Simulation summary

r2SCAN+rVV10 gives a neutral Te vacancy (site 4 of 4) in ZrPtSe2Te2 (space group P3m1) (36-atom cell) an average outward displacement of the defect's nearest neighbors of 0.038 Å and a maximum change in position of a host atom of 0.097 Å.